First-principles data

a free-standing (001) film of 6 cation layers cut from polar orthorhombic (Pca21) Hf0.5Zr0.5O2 (polar axis c, Hf and Zr in alternate planes, with 2 × (O replaced by NH) on each face per 26 Å² cell, faces named by its polarization as cut) was studied in r2SCAN+rVV10 (remark: not checked against measurements; the film left that phase as it relaxed, and what it became depends on the search), where its average net cation charge from Bader analysis in cation layer 1, counted from the face with positive bound charge equals 2.52 e, its average net cation charge from Bader analysis in cation layer 2, counted from the face with positive bound charge equals 2.63 e, its average net cation charge from Bader analysis in cation layer 3, counted from the face with positive bound charge equals 2.66 e, its average net cation charge from Bader analysis in cation layer 4, counted from the face with positive bound charge equals 2.66 e, its average net cation charge from Bader analysis in cation layer 5, counted from the face with positive bound charge equals 2.63 e and its average net cation charge from Bader analysis in cation layer 6, counted from the face with positive bound charge equals 2.52 e.
Within r2SCAN+rVV10, an unsupported (110) nanosheet comprising 8 cationic layers of m-HfO2 (P21/c) (3 H2O adsorbed on each surface per 38 Å² cell) (remark: not checked against measurements) is found to have a layer-averaged cation Bader charge (cation layer 1 from the surface, mean of top and bottom) of 2.67 e, a layer-averaged cation Bader charge (cation layer 2 from the surface, mean of top and bottom) of 2.66 e, a layer-averaged cation Bader charge (cation layer 3 from the surface, mean of top and bottom) of 2.66 e and a layer-averaged cation Bader charge (cation layer 4 from the surface, mean of top and bottom) of 2.66 e.
an unsupported (011) nanosheet comprising 8 cationic layers of m-ZrO2 (P21/c) (exchange of one O for 2 F on both faces, 1 per face per 38 Å² cell) was studied in r2SCAN+rVV10 (remark: not checked against measurements), where its layer-averaged cation Bader charge (cation layer 1 from the surface, mean of top and bottom) equals 2.68 e, its layer-averaged cation Bader charge (cation layer 2 from the surface, mean of top and bottom) equals 2.68 e, its layer-averaged cation Bader charge (cation layer 3 from the surface, mean of top and bottom) equals 2.68 e and its layer-averaged cation Bader charge (cation layer 4 from the surface, mean of top and bottom) equals 2.67 e.